DFT results

N_O near the a-Al2O3/a-InGaZn4O7 interface, at a depth of 0.0 Å in amorphous Al2O3 from interface 1, with 2 Al and 2 Zn nearest neighbors by HISS (remark: one site in one model; a metastable level in HSE06; includes a wider rearrangement of the stack; the same calculation in HSE06 missed its lab check) → transition level above valence band of amorphous InGaZn4O7 (+2/-1) 2.10 eV
interstitial O near the interface of amorphous HfO2 on amorphous InGaZn4O7, 4.3 Å into the amorphous HfO2 from interface 1, bonded to 2 Hf + 1 O at charge +2, bonded to 3 Hf at charge -2 by r2SCAN (remark: one site in one model; one charge is only metastable; not converged with the cell's size; the same calculation in HSE06 missed its lab check) → transition level above valence band of amorphous InGaZn4O7 (0/-1) 1.48 eV